Relaxed structures from a DFT study of these cases:
- tricarbonyl(2,3-dimethylbutadiene)ruthenium adsorbed on amorphous Si3N4 with 4.3 F and 4.3 NH per nm²
- the reaction Ru(dmbd)(CO)3 → Ru(dmbd)(CO)2* + CO (Ru(dmbd)(CO)3 = tricarbonyl(2,3-dimethylbutadiene)ruthenium) on amorphous Si3N4 with 4.3 F and 4.3 NH per nm²
- the reaction N-H* + Ru(dmbd)(CO)3 → N-Ru(CO)3(dmbd·H)* (Ru(dmbd)(CO)3 = tricarbonyl(2,3-dimethylbutadiene)ruthenium) on amorphous Si3N4 with 4.3 F and 4.3 NH per nm²
- the reaction Ru(dmbd)(CO)3 → RuC9H10O3* (in which the surface's Si-N bond parts; Ru(dmbd)(CO)3 = tricarbonyl(2,3-dimethylbutadiene)ruthenium) on amorphous Si3N4 with 4.3 F and 4.3 NH per nm²

They can include metastable forms and reference structures, such as a clean host or a free molecule. Learned potentials proposed many of the starting structures, and made any amorphous part.

A slab (C9F5H28N41O3RuSi31), relaxed in r2SCAN+rVV10 with the first 39 atoms held:
118
Lattice="10.7284 0 0 0.5929 10.8538 0 0 0 30" pbc="T T F"
H 2.188 4.547 6
H 5.754 2.33 6.18
H 10.494 4.26 6.169
H 3.997 7.335 6.398
H 6.981 8.052 6.418
H 3.483 2.948 6.589
H 6.258 10.457 6.727
H 5.228 4.858 6.786
Si 1.007 4.578 6.898
H 1.956 8.568 7.009
H 10.335 1.802 7.178
N 3.734 6.919 7.282
Si 5.192 1.868 7.478
N 3.711 2.662 7.536
N 8.811 6.255 7.483
H 2.967 10.382 7.474
N 5.474 0.144 7.553
H 8.732 0.884 7.606
H 11.187 8.916 7.608
N 0.959 6.191 7.706
Si 7.428 7.49 7.714
N 8.138 0.096 7.828
Si 4.791 5.75 7.882
Si 2.231 7.385 7.867
N 10.335 8.554 8.019
N 1.193 3.546 8.276
Si 10.277 6.88 8.401
N 3.258 10.443 8.433
Si 10.619 2.415 8.501
N 6.178 6.616 8.522
Si 6.696 0.455 8.708
N 6.376 2.136 8.84
Si 2.89 3.427 8.774
Si 9.291 9.658 8.783
Si 8.696 4.95 8.914
N 7.897 8.588 8.904
N 9.094 3.269 8.985
N 3.942 4.813 9.137
N 2.371 7.853 9.543
Si 2.268 0.8 9.617
N 0.544 1.14 9.561
Si 3.482 9.263 9.637
Si 7.496 3.032 9.815
N 9.793 5.961 9.791
N 7.269 4.738 9.883
N 3.087 2.27 10.003
N 4.979 8.642 10.031
Si 6.639 8.916 10.037
Si 6.417 6.197 10.211
N 7.104 10.531 10.345
N 9.645 10.516 10.312
Si 3.923 5.096 10.828
N 3.426 10.567 10.81
Si 10.528 0.255 10.891
Si 1.955 7.074 11.112
N 7.056 7.575 11.067
N 5.004 6.295 11.235
N 2.297 5.342 11.288
N 7.789 2.442 11.416
Si 10.018 5.751 11.457
Si 8.427 10.328 11.514
Si 3.659 2.458 11.633
N 4.646 3.805 11.646
Si 4.689 7.947 11.639
N 0.963 9.675 11.609
N 11.096 7.055 11.746
N 10.494 4.104 11.815
N 4.748 1.27 12.225
Si 9.423 2.741 12.229
N 3.025 7.997 12.155
N 10.482 1.357 12.257
Si 1.423 4.239 12.338
Si 4.374 10.707 12.269
Si 10.631 8.572 12.433
N 8.95 8.857 12.365
Si 6.467 1.743 12.48
N 8.706 6.017 12.531
Si 7.92 7.506 12.503
N 2.21 2.71 12.57
H 4.953 4.105 12.568
N 5.272 9.273 12.619
N 7.382 0.382 12.89
Si 2.123 9.368 12.863
Si 1.27 1.399 13.211
H 8.648 5.412 13.339
N 2.926 10.846 13.315
H 5.512 9.138 13.595
F 6.328 2.775 13.685
F 8.983 3.05 13.728
F 1.361 4.92 13.781
F 7.041 7.553 13.833
H 7.951 10.74 13.768
N 0.84 8.81 13.874
H 4.221 6.133 14.097
H 5.631 5.04 14.49
H 0.922 8.147 14.631
F 0.808 1.795 14.672
C 4.703 5.491 14.828
H 2.737 7.064 14.952
H 3.674 2.631 15.309
C 3.895 4.703 15.725
O 5.619 9.238 15.825
H 5.28 3.077 15.874
C 4.218 3.27 16.015
C 2.652 6.769 15.991
C 5.302 8.205 16.222
C 2.803 5.382 16.335
H 1.925 7.333 16.567
H 1.095 4.198 16.739
Ru 4.682 6.498 16.78
H 3.934 2.966 17.02
C 1.874 4.721 17.304
C 6.358 5.716 17.274
O 7.368 5.23 17.511
H 2.367 3.99 17.942
H 1.384 5.461 17.936
C 4.193 6.929 18.583
O 3.866 7.178 19.651

A slab (C9F5H28N41O3RuSi31), relaxed in r2SCAN+rVV10 with the first 39 atoms held:
118
Lattice="10.7284 0 0 0.5929 10.8538 0 0 0 30" pbc="T T F"
H 2.188 4.547 6
H 5.754 2.33 6.18
H 10.494 4.26 6.169
H 3.997 7.335 6.398
H 6.981 8.052 6.418
H 3.483 2.948 6.589
H 6.258 10.457 6.727
H 5.228 4.858 6.786
Si 1.007 4.578 6.898
H 1.956 8.568 7.009
H 10.335 1.802 7.178
N 3.734 6.919 7.282
Si 5.192 1.868 7.478
N 3.711 2.662 7.536
N 8.811 6.255 7.483
H 2.967 10.382 7.474
N 5.474 0.144 7.553
H 8.732 0.884 7.606
H 11.187 8.916 7.608
N 0.959 6.191 7.706
Si 7.428 7.49 7.714
N 8.138 0.096 7.828
Si 4.791 5.75 7.882
Si 2.231 7.385 7.867
N 10.335 8.554 8.019
N 1.193 3.546 8.276
Si 10.277 6.88 8.401
N 3.258 10.443 8.433
Si 10.619 2.415 8.501
N 6.178 6.616 8.522
Si 6.696 0.455 8.708
N 6.376 2.136 8.84
Si 2.89 3.427 8.774
Si 9.291 9.658 8.783
Si 8.696 4.95 8.914
N 7.897 8.588 8.904
N 9.094 3.269 8.985
N 3.942 4.813 9.137
N 2.371 7.853 9.543
Si 2.242 0.801 9.617
N 0.524 1.117 9.593
Si 3.472 9.266 9.636
Si 7.499 3.032 9.812
N 9.79 5.975 9.8
N 7.265 4.736 9.875
N 3.075 2.269 10.002
N 4.981 8.676 10.016
Si 6.641 8.918 10.024
Si 6.399 6.183 10.199
N 7.127 10.533 10.331
N 9.707 10.434 10.354
Si 3.899 5.114 10.823
N 3.361 10.556 10.819
Si 10.546 0.224 11.005
Si 1.943 7.103 11.117
N 7.01 7.565 11.051
N 4.985 6.304 11.214
N 2.276 5.374 11.276
N 7.805 2.45 11.407
Si 10.009 5.776 11.473
Si 8.418 10.326 11.512
Si 3.663 2.481 11.624
N 4.639 3.832 11.633
Si 4.707 7.957 11.614
N 10.495 4.137 11.832
N 11.089 7.1 11.769
N 0.868 9.7 12.048
N 3.04 8.037 12.09
N 4.775 1.288 12.162
Si 9.435 2.771 12.24
Si 4.394 10.742 12.238
N 10.514 1.406 12.276
Si 1.425 4.275 12.347
N 8.834 8.848 12.337
Si 6.486 1.768 12.475
H 4.974 4.12 12.547
N 8.684 6.028 12.537
Si 7.842 7.485 12.498
N 2.228 2.756 12.575
Si 10.482 8.508 12.566
N 5.269 9.293 12.605
N 7.396 0.404 12.881
Si 2.278 9.365 12.97
Si 1.311 1.443 13.23
N 2.403 0.064 13.305
H 8.722 5.497 13.403
H 5.496 9.148 13.582
F 6.301 2.798 13.668
F 8.966 3.052 13.727
F 1.385 4.978 13.774
F 6.956 7.515 13.825
H 7.97 10.77 13.764
N 10.559 8.281 14.301
O 2.002 8.679 14.445
F 0.839 1.797 14.692
H 3.605 5.597 14.745
H 4.122 7.287 14.819
H 9.725 7.955 14.771
C 0.949 8.106 15.05
C 4.039 6.362 15.391
H 2.569 4.059 15.732
O 9.554 5.419 15.681
H 5.053 6.048 15.661
C 10.422 6.014 16.17
C 3.231 6.599 16.635
H 3.473 8.737 16.6
C 2.559 4.128 16.818
Ru 1.083 7.119 16.784
H 1.684 3.591 17.183
H 3.445 3.609 17.199
C 3.1 7.913 17.2
C 2.556 5.542 17.32
C 10.779 8.311 17.846
H 3.209 8.058 18.268
C 1.83 5.897 18.498
O 10.152 9.023 18.493
H 1.202 5.129 18.933
H 2.257 6.585 19.217

A slab (C9F5H28N41O3RuSi31), relaxed in r2SCAN+rVV10 with the first 39 atoms held:
118
Lattice="10.7284 0 0 0.5929 10.8538 0 0 0 30" pbc="T T F"
H 2.188 4.547 6
H 5.754 2.33 6.18
H 10.494 4.26 6.169
H 3.997 7.335 6.398
H 6.981 8.052 6.418
H 3.483 2.948 6.589
H 6.258 10.457 6.727
H 5.228 4.858 6.786
Si 1.007 4.578 6.898
H 1.956 8.568 7.009
H 10.335 1.802 7.178
N 3.734 6.919 7.282
Si 5.192 1.868 7.478
N 3.711 2.662 7.536
N 8.811 6.255 7.483
H 2.967 10.382 7.474
N 5.474 0.144 7.553
H 8.732 0.884 7.606
H 11.187 8.916 7.608
N 0.959 6.191 7.706
Si 7.428 7.49 7.714
N 8.138 0.096 7.828
Si 4.791 5.75 7.882
Si 2.231 7.385 7.867
N 10.335 8.554 8.019
N 1.193 3.546 8.276
Si 10.277 6.88 8.401
N 3.258 10.443 8.433
Si 10.619 2.415 8.501
N 6.178 6.616 8.522
Si 6.696 0.455 8.708
N 6.376 2.136 8.84
Si 2.89 3.427 8.774
Si 9.291 9.658 8.783
Si 8.696 4.95 8.914
N 7.897 8.588 8.904
N 9.094 3.269 8.985
N 3.942 4.813 9.137
N 2.371 7.853 9.543
Si 2.267 0.799 9.618
N 0.543 1.138 9.56
Si 3.483 9.263 9.639
Si 7.497 3.032 9.813
N 9.793 5.961 9.791
N 7.269 4.738 9.884
N 3.084 2.27 10.002
N 4.981 8.642 10.033
Si 6.64 8.915 10.039
Si 6.418 6.197 10.212
N 7.106 10.53 10.346
N 9.647 10.511 10.314
Si 3.925 5.096 10.828
N 3.426 10.567 10.811
Si 10.529 0.254 10.893
Si 1.956 7.073 11.113
N 7.06 7.576 11.069
N 5.007 6.295 11.238
N 2.299 5.342 11.29
N 7.794 2.439 11.411
Si 10.018 5.752 11.457
Si 8.429 10.328 11.517
Si 3.659 2.46 11.63
N 4.654 3.802 11.633
Si 4.686 7.945 11.641
N 0.958 9.678 11.624
N 11.095 7.056 11.744
N 10.496 4.106 11.815
N 3.025 8 12.149
N 4.748 1.272 12.218
Si 9.429 2.742 12.219
N 10.485 1.359 12.255
Si 1.426 4.245 12.347
Si 4.375 10.709 12.272
Si 10.634 8.567 12.443
N 8.95 8.858 12.379
Si 6.466 1.744 12.471
N 8.708 6.021 12.536
Si 7.918 7.508 12.508
N 2.211 2.714 12.573
H 4.959 4.102 12.554
N 5.272 9.272 12.62
N 7.388 0.39 12.891
Si 2.126 9.364 12.864
Si 1.274 1.401 13.212
H 8.637 5.403 13.334
N 2.925 10.846 13.315
H 5.505 9.14 13.597
F 6.338 2.787 13.67
F 8.989 3.053 13.723
F 1.349 4.932 13.786
F 7.035 7.552 13.842
H 7.89 10.721 13.75
N 0.857 8.785 13.883
O 4.138 4.633 14.633
H 0.965 8.088 14.606
F 0.801 1.785 14.673
O 5.033 0.133 15.248
C 4.316 3.854 15.459
H 7.715 4.129 15.495
C 4.864 1.109 15.838
H 8.107 2.096 15.77
H 6.787 5.539 16.038
C 7.388 4.691 16.368
H 7.768 0.667 16.762
C 7.976 1.738 16.789
Ru 4.789 2.687 16.891
H 8.278 5.093 16.862
H 8.932 1.867 17.307
C 6.62 3.846 17.341
C 6.897 2.461 17.538
C 3.075 2.47 17.733
H 5.21 5.393 17.832
C 5.515 4.385 18.09
O 2.074 2.349 18.273
H 6.145 0.692 18.501
C 6.034 1.77 18.46
H 5.402 4.146 19.14
H 5.778 2.222 19.41

A slab (C9F5H28N41O3RuSi31), relaxed in r2SCAN+rVV10 with the first 39 atoms held:
118
Lattice="10.7284 0 0 0.5929 10.8538 0 0 0 30" pbc="T T F"
H 2.188 4.547 6
H 5.754 2.33 6.18
H 10.494 4.26 6.169
H 3.997 7.335 6.398
H 6.981 8.052 6.418
H 3.483 2.948 6.589
H 6.258 10.457 6.727
H 5.228 4.858 6.786
Si 1.007 4.578 6.898
H 1.956 8.568 7.009
H 10.335 1.802 7.178
N 3.734 6.919 7.282
Si 5.192 1.868 7.478
N 3.711 2.662 7.536
N 8.811 6.255 7.483
H 2.967 10.382 7.474
N 5.474 0.144 7.553
H 8.732 0.884 7.606
H 11.187 8.916 7.608
N 0.959 6.191 7.706
Si 7.428 7.49 7.714
N 8.138 0.096 7.828
Si 4.791 5.75 7.882
Si 2.231 7.385 7.867
N 10.335 8.554 8.019
N 1.193 3.546 8.276
Si 10.277 6.88 8.401
N 3.258 10.443 8.433
Si 10.619 2.415 8.501
N 6.178 6.616 8.522
Si 6.696 0.455 8.708
N 6.376 2.136 8.84
Si 2.89 3.427 8.774
Si 9.291 9.658 8.783
Si 8.696 4.95 8.914
N 7.897 8.588 8.904
N 9.094 3.269 8.985
N 3.942 4.813 9.137
N 2.371 7.853 9.543
Si 2.268 0.799 9.617
N 0.543 1.136 9.557
Si 3.483 9.263 9.639
Si 7.496 3.033 9.815
N 9.794 5.96 9.792
N 7.27 4.739 9.884
N 3.083 2.27 10.002
N 4.98 8.643 10.034
Si 6.64 8.916 10.038
Si 6.419 6.198 10.212
N 7.106 10.531 10.346
N 9.646 10.511 10.313
Si 3.926 5.096 10.828
N 3.425 10.567 10.812
Si 10.527 0.253 10.889
Si 1.957 7.072 11.113
N 7.057 7.578 11.07
N 5.007 6.294 11.237
N 2.3 5.342 11.291
N 7.792 2.444 11.415
Si 10.018 5.752 11.46
Si 8.429 10.327 11.516
Si 3.663 2.46 11.628
N 4.656 3.802 11.631
Si 4.69 7.945 11.642
N 0.958 9.679 11.623
N 11.097 7.055 11.746
N 10.497 4.108 11.824
N 3.027 8 12.148
N 4.75 1.271 12.214
N 10.484 1.36 12.248
Si 9.425 2.743 12.228
Si 1.428 4.246 12.348
Si 4.377 10.71 12.271
Si 10.635 8.568 12.442
N 8.952 8.857 12.376
Si 6.468 1.745 12.478
H 4.969 4.102 12.549
N 8.708 6.022 12.537
Si 7.918 7.509 12.508
N 2.214 2.714 12.571
N 5.271 9.274 12.622
N 7.386 0.387 12.889
Si 2.129 9.364 12.861
Si 1.274 1.399 13.195
H 8.626 5.398 13.328
N 2.925 10.846 13.315
H 5.52 9.142 13.595
F 6.328 2.781 13.679
F 8.985 3.044 13.729
F 1.37 4.924 13.795
F 7.034 7.56 13.839
H 7.918 10.734 13.76
N 0.859 8.787 13.883
O 4.266 4.779 14.594
H 0.968 8.084 14.6
F 0.785 1.782 14.655
O 5.075 0.311 15.271
C 4.348 4.008 15.443
C 4.841 1.272 15.861
H 0.997 3.223 16.485
H 1.343 1.169 16.815
H 1.591 4.858 16.776
Ru 4.531 2.819 16.926
C 1.388 3.895 17.245
C 6.361 3.213 17.311
H 3.018 10.83 17.542
O 7.446 3.453 17.585
C 1.899 0.916 17.714
C 2.621 3.373 17.918
H 0.606 4.051 17.994
H 3.555 5.305 18.047
C 2.863 1.984 18.132
C 3.666 4.267 18.341
H 1.18 0.743 18.521
C 4.122 1.648 18.743
H 4.372 0.593 18.771
H 4.141 4.132 19.305
H 4.476 2.205 19.602

A slab (C9F5H28N41O3RuSi31), relaxed in r2SCAN+rVV10 with the first 39 atoms held:
118
Lattice="10.7284 0 0 0.5929 10.8538 0 0 0 30" pbc="T T F"
H 2.188 4.547 6
H 5.754 2.33 6.18
H 10.494 4.26 6.169
H 3.997 7.335 6.398
H 6.981 8.052 6.418
H 3.483 2.948 6.589
H 6.258 10.457 6.727
H 5.228 4.858 6.786
Si 1.007 4.578 6.898
H 1.956 8.568 7.009
H 10.335 1.802 7.178
N 3.734 6.919 7.282
Si 5.192 1.868 7.478
N 3.711 2.662 7.536
N 8.811 6.255 7.483
H 2.967 10.382 7.474
N 5.474 0.144 7.553
H 8.732 0.884 7.606
H 11.187 8.916 7.608
N 0.959 6.191 7.706
Si 7.428 7.49 7.714
N 8.138 0.096 7.828
Si 4.791 5.75 7.882
Si 2.231 7.385 7.867
N 10.335 8.554 8.019
N 1.193 3.546 8.276
Si 10.277 6.88 8.401
N 3.258 10.443 8.433
Si 10.619 2.415 8.501
N 6.178 6.616 8.522
Si 6.696 0.455 8.708
N 6.376 2.136 8.84
Si 2.89 3.427 8.774
Si 9.291 9.658 8.783
Si 8.696 4.95 8.914
N 7.897 8.588 8.904
N 9.094 3.269 8.985
N 3.942 4.813 9.137
N 2.371 7.853 9.543
Si 2.268 0.8 9.617
N 0.544 1.141 9.562
Si 3.483 9.264 9.638
Si 7.496 3.032 9.816
N 9.791 5.961 9.793
N 7.269 4.739 9.883
N 3.086 2.27 10.002
N 4.981 8.642 10.032
Si 6.641 8.917 10.039
Si 6.419 6.198 10.212
N 7.106 10.531 10.346
N 9.646 10.518 10.312
Si 3.923 5.095 10.826
N 3.426 10.566 10.81
Si 10.528 0.258 10.895
Si 1.954 7.072 11.109
N 7.057 7.577 11.074
N 5.005 6.294 11.232
N 2.296 5.341 11.282
N 7.786 2.446 11.418
Si 10.013 5.754 11.461
Si 8.429 10.334 11.515
Si 3.655 2.457 11.632
N 4.643 3.803 11.643
Si 4.687 7.943 11.638
N 0.96 9.679 11.618
N 11.095 7.056 11.743
N 10.491 4.109 11.826
N 3.024 7.997 12.147
N 4.747 1.268 12.214
Si 9.421 2.743 12.235
N 10.48 1.359 12.26
Si 1.424 4.241 12.339
Si 4.372 10.71 12.27
Si 10.635 8.57 12.436
N 8.956 8.865 12.368
Si 6.461 1.749 12.482
N 8.701 6.024 12.539
Si 7.923 7.518 12.509
N 2.206 2.71 12.567
H 4.956 4.094 12.563
N 5.27 9.273 12.617
N 7.377 0.387 12.889
Si 2.126 9.364 12.861
Si 1.273 1.4 13.217
N 2.924 10.841 13.313
H 8.68 5.442 13.367
H 5.514 9.122 13.588
F 6.315 2.786 13.683
F 8.974 3.047 13.733
F 1.383 4.94 13.774
H 7.979 10.76 13.775
F 7.063 7.599 13.855
N 0.854 8.787 13.878
H 3.771 6.034 14.055
H 5.425 5.256 14.155
H 0.94 8.101 14.615
F 0.803 1.789 14.675
C 4.604 5.732 14.682
O 4.029 1.804 15.43
H 6.71 4.511 15.424
H 3.331 7.963 15.366
H 4.889 8.733 15.679
C 4.069 2.871 15.849
C 4.918 6.593 15.792
C 4.229 7.912 15.983
C 6.421 4.792 16.429
Ru 4.219 4.644 16.554
C 2.371 5.14 16.603
O 1.284 5.5 16.639
C 5.89 6.097 16.707
H 3.944 8.102 17.017
H 7.039 4.35 17.203
H 7.116 7.541 17.673
C 6.302 6.857 17.931
C 4.237 4.179 18.405
H 5.493 7.448 18.359
H 6.678 6.178 18.696
O 4.295 3.918 19.52

A slab (C9F5H28N41O3RuSi31), relaxed in r2SCAN+rVV10 with the first 39 atoms held:
118
Lattice="10.7284 0 0 0.5929 10.8538 0 0 0 30" pbc="T T F"
H 2.188 4.547 6
H 5.754 2.33 6.18
H 10.494 4.26 6.169
H 3.997 7.335 6.398
H 6.981 8.052 6.418
H 3.483 2.948 6.589
H 6.258 10.457 6.727
H 5.228 4.858 6.786
Si 1.007 4.578 6.898
H 1.956 8.568 7.009
H 10.335 1.802 7.178
N 3.734 6.919 7.282
Si 5.192 1.868 7.478
N 3.711 2.662 7.536
N 8.811 6.255 7.483
H 2.967 10.382 7.474
N 5.474 0.144 7.553
H 8.732 0.884 7.606
H 11.187 8.916 7.608
N 0.959 6.191 7.706
Si 7.428 7.49 7.714
N 8.138 0.096 7.828
Si 4.791 5.75 7.882
Si 2.231 7.385 7.867
N 10.335 8.554 8.019
N 1.193 3.546 8.276
Si 10.277 6.88 8.401
N 3.258 10.443 8.433
Si 10.619 2.415 8.501
N 6.178 6.616 8.522
Si 6.696 0.455 8.708
N 6.376 2.136 8.84
Si 2.89 3.427 8.774
Si 9.291 9.658 8.783
Si 8.696 4.95 8.914
N 7.897 8.588 8.904
N 9.094 3.269 8.985
N 3.942 4.813 9.137
N 2.371 7.853 9.543
Si 2.242 0.801 9.617
N 0.524 1.117 9.593
Si 3.472 9.266 9.636
Si 7.499 3.032 9.812
N 9.79 5.975 9.8
N 7.265 4.736 9.875
N 3.075 2.269 10.002
N 4.981 8.676 10.015
Si 6.641 8.918 10.024
Si 6.399 6.183 10.199
N 7.127 10.533 10.331
N 9.707 10.434 10.354
Si 3.899 5.114 10.822
N 3.362 10.556 10.818
Si 10.546 0.224 11.005
Si 1.943 7.103 11.117
N 7.01 7.565 11.051
N 4.985 6.305 11.214
N 2.276 5.374 11.276
N 7.805 2.45 11.408
Si 10.009 5.776 11.473
Si 8.418 10.326 11.512
Si 3.663 2.481 11.625
N 4.639 3.833 11.634
Si 4.708 7.957 11.614
N 10.495 4.137 11.832
N 11.088 7.1 11.769
N 0.868 9.7 12.048
N 3.04 8.037 12.09
N 4.775 1.288 12.162
Si 9.435 2.771 12.24
Si 4.394 10.742 12.238
N 10.514 1.406 12.276
Si 1.425 4.275 12.348
N 8.834 8.849 12.337
Si 6.486 1.769 12.475
H 4.973 4.121 12.548
N 8.684 6.028 12.537
Si 7.842 7.486 12.498
N 2.228 2.757 12.576
Si 10.482 8.509 12.565
N 5.269 9.294 12.604
N 7.396 0.404 12.881
Si 2.278 9.365 12.97
Si 1.311 1.443 13.23
N 2.404 0.064 13.305
H 8.721 5.497 13.403
H 5.496 9.149 13.582
F 6.3 2.799 13.669
F 8.966 3.051 13.727
F 1.385 4.98 13.773
F 6.956 7.515 13.825
H 7.969 10.77 13.764
N 10.559 8.281 14.3
O 2.002 8.679 14.445
F 0.839 1.796 14.692
H 3.607 5.618 14.735
H 4.137 7.301 14.836
H 9.725 7.955 14.771
C 0.949 8.105 15.05
C 4.043 6.37 15.395
H 2.595 4.063 15.713
O 9.549 5.41 15.684
H 5.053 6.045 15.667
C 10.418 6.008 16.166
C 3.228 6.597 16.636
H 3.465 8.736 16.615
C 2.557 4.125 16.799
Ru 1.079 7.114 16.781
H 1.668 3.592 17.139
H 3.428 3.597 17.201
C 3.09 7.909 17.21
C 2.552 5.535 17.311
C 10.766 8.303 17.838
H 3.201 8.047 18.279
C 1.821 5.882 18.489
O 10.127 9.012 18.477
H 1.191 5.111 18.916
H 2.247 6.564 19.213

A slab (C8F5H28N41O2RuSi31), relaxed in r2SCAN+rVV10 with the first 39 atoms held:
116
Lattice="10.7284 0 0 0.5929 10.8538 0 0 0 30" pbc="T T F"
H 2.188 4.547 6
H 5.754 2.33 6.18
H 10.494 4.261 6.169
H 3.997 7.335 6.398
H 6.981 8.052 6.417
H 3.483 2.948 6.589
H 6.258 10.457 6.727
H 5.228 4.859 6.786
Si 1.007 4.577 6.898
H 1.956 8.568 7.009
H 10.335 1.802 7.178
N 3.734 6.919 7.282
Si 5.192 1.868 7.478
N 3.711 2.662 7.536
N 8.811 6.255 7.483
H 2.967 10.382 7.474
N 5.474 0.144 7.553
H 8.732 0.884 7.606
H 11.187 8.916 7.608
N 0.959 6.191 7.706
Si 7.428 7.49 7.714
N 8.138 0.096 7.828
Si 4.791 5.75 7.882
Si 2.231 7.385 7.867
N 10.335 8.554 8.019
N 1.193 3.546 8.275
Si 10.277 6.88 8.401
N 3.258 10.443 8.433
Si 10.619 2.415 8.501
N 6.178 6.616 8.522
Si 6.697 0.455 8.707
N 6.376 2.136 8.839
Si 2.889 3.427 8.774
Si 9.291 9.658 8.783
Si 8.696 4.95 8.914
N 7.897 8.588 8.904
N 9.094 3.269 8.985
N 3.942 4.813 9.137
N 2.371 7.853 9.543
Si 2.258 0.795 9.621
N 0.534 1.135 9.572
Si 3.483 9.263 9.638
Si 7.495 3.034 9.818
N 9.794 5.959 9.789
N 7.269 4.742 9.879
N 3.086 2.263 9.994
N 4.98 8.641 10.031
Si 6.639 8.921 10.038
Si 6.424 6.202 10.212
N 9.649 10.481 10.326
N 7.109 10.532 10.352
Si 3.933 5.092 10.826
N 3.406 10.557 10.817
Si 10.512 0.26 10.915
Si 1.963 7.059 11.098
N 7.057 7.587 11.076
N 5.013 6.292 11.24
N 2.303 5.334 11.269
N 7.785 2.46 11.419
Si 10.016 5.745 11.453
Si 8.424 10.301 11.534
Si 3.658 2.452 11.622
N 4.65 3.797 11.638
Si 4.694 7.943 11.641
N 11.103 7.045 11.731
N 0.931 9.7 11.71
N 10.503 4.111 11.824
N 3.025 7.989 12.137
N 4.738 1.262 12.207
Si 9.414 2.76 12.236
N 10.462 1.368 12.271
Si 1.436 4.237 12.331
Si 4.36 10.708 12.279
N 8.965 8.838 12.407
Si 6.456 1.735 12.478
N 2.206 2.703 12.547
N 8.697 6.005 12.518
Si 7.918 7.497 12.516
Si 10.635 8.532 12.455
H 4.995 4.077 12.55
N 5.249 9.272 12.626
N 7.311 0.334 12.879
Si 2.143 9.343 12.879
Si 1.263 1.411 13.22
H 8.643 5.395 13.323
N 2.907 10.842 13.325
H 5.594 9.157 13.57
F 6.314 2.758 13.684
F 8.963 3.092 13.722
H 7.653 0.142 13.811
F 1.433 4.946 13.765
F 7.013 7.535 13.832
N 0.928 8.575 13.917
H 1.202 7.648 14.233
F 0.808 1.878 14.655
H 10.446 6.012 14.999
H 8.827 6.615 15.435
O 8.67 0.765 15.521
C 10.059 10.78 15.63
C 9.796 6.304 15.825
Ru 11.196 9.359 16.033
H 1.705 6.71 16.193
H 7.784 8.136 16.31
H 9.637 5.399 16.421
C 2.052 10.327 16.357
O 2.379 0.052 16.741
C 10.441 7.357 16.675
C 1.148 7.414 16.81
C 9.697 8.374 17.32
C 8.203 8.488 17.253
H 7.897 9.525 17.397
H 1.592 7.561 17.787
C 10.49 9.353 18.038
H 7.749 7.902 18.058
H 9.954 10.222 18.406
H 0.533 9.012 18.722

A slab (C8F5H28N41O2RuSi31), relaxed in r2SCAN+rVV10 with the first 39 atoms held:
116
Lattice="10.7284 0 0 0.5929 10.8538 0 0 0 30" pbc="T T F"
H 2.188 4.547 6
H 5.754 2.33 6.18
H 10.494 4.26 6.169
H 3.997 7.335 6.398
H 6.981 8.052 6.418
H 3.483 2.948 6.589
H 6.258 10.457 6.727
H 5.228 4.858 6.786
Si 1.007 4.578 6.898
H 1.956 8.568 7.009
H 10.335 1.802 7.178
N 3.734 6.919 7.282
Si 5.192 1.868 7.478
N 3.711 2.662 7.536
N 8.811 6.255 7.483
H 2.967 10.382 7.474
N 5.474 0.144 7.553
H 8.732 0.884 7.606
H 11.187 8.916 7.608
N 0.959 6.191 7.706
Si 7.428 7.49 7.714
N 8.138 0.096 7.828
Si 4.791 5.75 7.882
Si 2.231 7.385 7.867
N 10.335 8.554 8.019
N 1.193 3.546 8.275
Si 10.277 6.88 8.401
N 3.258 10.443 8.433
Si 10.619 2.415 8.501
N 6.178 6.616 8.522
Si 6.696 0.455 8.708
N 6.376 2.136 8.839
Si 2.89 3.427 8.774
Si 9.291 9.658 8.783
Si 8.696 4.95 8.914
N 7.897 8.588 8.904
N 9.094 3.269 8.985
N 3.942 4.813 9.137
N 2.371 7.853 9.543
Si 2.258 0.795 9.621
N 0.534 1.135 9.573
Si 3.483 9.263 9.638
Si 7.495 3.034 9.818
N 9.794 5.959 9.788
N 7.268 4.742 9.878
N 3.086 2.263 9.994
N 4.98 8.641 10.03
Si 6.639 8.921 10.038
Si 6.424 6.202 10.212
N 9.649 10.481 10.326
N 7.109 10.532 10.352
Si 3.933 5.092 10.826
N 3.405 10.558 10.817
Si 10.512 0.26 10.915
Si 1.963 7.059 11.098
N 7.057 7.587 11.075
N 5.013 6.292 11.239
N 2.302 5.333 11.268
N 7.784 2.461 11.419
Si 10.016 5.745 11.453
Si 8.424 10.301 11.534
Si 3.658 2.452 11.622
N 4.649 3.797 11.638
Si 4.694 7.943 11.64
N 11.103 7.045 11.731
N 0.93 9.701 11.71
N 10.503 4.111 11.824
N 3.025 7.989 12.137
N 4.738 1.262 12.207
Si 9.414 2.76 12.236
N 10.462 1.368 12.271
Si 1.436 4.237 12.331
Si 4.36 10.708 12.279
N 8.965 8.838 12.408
Si 6.457 1.736 12.478
N 2.206 2.702 12.547
N 8.698 6.005 12.518
Si 7.918 7.497 12.516
Si 10.635 8.532 12.454
H 4.994 4.077 12.55
N 5.249 9.272 12.625
N 7.312 0.335 12.879
Si 2.143 9.343 12.879
Si 1.263 1.411 13.22
H 8.642 5.395 13.323
N 2.907 10.841 13.326
H 5.586 9.154 13.572
F 6.313 2.758 13.685
F 8.963 3.092 13.722
H 7.649 0.139 13.812
F 1.434 4.946 13.764
F 7.012 7.533 13.832
N 0.928 8.575 13.917
H 1.201 7.648 14.234
F 0.809 1.878 14.655
H 10.453 6 15.014
H 8.832 6.613 15.426
O 8.66 0.767 15.518
C 10.05 10.782 15.624
C 9.794 6.302 15.83
Ru 11.186 9.362 16.031
H 1.701 6.716 16.202
H 7.777 8.125 16.307
H 9.625 5.402 16.43
C 2.037 10.332 16.365
C 10.435 7.359 16.678
O 2.361 0.056 16.757
C 1.14 7.421 16.815
C 8.192 8.487 17.247
C 9.686 8.377 17.318
H 7.883 9.524 17.382
H 1.583 7.575 17.792
C 10.475 9.36 18.035
H 7.738 7.907 18.056
H 9.934 10.227 18.399
H 0.518 9.024 18.72
